First-principles data

r²SCAN+rVV10 gives GeSiF6 (space group C2/c) an average volume per atom of 12 Å^3/atom.